SevenNet-0 (machine-learned potential) gives the neutral point defect P_In (next to 3 As and 1 P) in In2PAs (space group R3m) (28-atom cell, from the pure elements) a defect formation enthalpy ΔH_f of 1.01 eV.